Computed values

Ir2PtNiAl4 (#6) by PBE -> enthalpy of formation -0.79 eV atom⁻¹
Li2PdH2 (I4/mmm) by rSCAN (remark: doubtful: it includes the strain energy of another functional's geometry) -> enthalpy of formation -0.49 eV atom⁻¹